* Cu2NbO4F (Cmc21): r²SCAN maximum local magnetic moment 0.63 μB, net magnetization 0.00 T, energetic preference for ferromagnetism over the lowest-lying alternative ordering -13 meV per magnetic atom
* Mg3MnScN4 (#13): r²SCAN maximum local magnetic moment 2.83 μB, net magnetization 0.00 T, energetic preference for ferromagnetism over the lowest-lying alternative ordering -291 meV per magnetic atom